DFT results

- intermediate in the aqueous cleavage of the B-O bond of B(OH)F-OSi(OH)3 (a cluster model of borosilicate glass) by two HF, 3 further explicit waters, etchant at 1 mol/L, its parts already together, associative path; at this point: adduct: B3LYP-D4/C-PCM B(central)–O(leaving) bond length 1.428 Å
- first intermediate in the aqueous cleavage of the B-O bond of B(OH)2-OSi(OH)3 (a cluster model of borosilicate glass) by acid hydrolysis with H3O⁺, 6 further explicit waters, etchant at 1 mol/L, associative path; at this point: adduct: B3LYP-D4/C-PCM B(central)–O(leaving) bond length 1.433 Å